First-principles data

Crystal; Case; Theory; Average Si–Si bond distance to the substrate before the kick [Å]; Si-F bond distance internal to the group, pre-kick [Å]; pre-recoil total Bader charge of the fragment [e]
(110) face of silicon with F at a coverage of 9.6 nm⁻² substituting for H in an original termination of one H per outermost atom; recoil ejection of SiF from the surface, COM kick to SiF along the outward normal, 3 Si-Si bonds to slab, group's Si at depth 1.34 Å from topmost atom, A_cell = 1.25 nm², T = 0 K; r²SCAN; 2.35; 1.61; -0.04